DFT-HSE06 gives Ce on Ga's site in zinc-blende GaP (F-43m) (remark: less sure for a partly filled d or f shell; not checked against measurements) a transition level above valence band (+1/0) of 0.29 eV and a transition level below conduction band (+1/0) of 1.97 eV.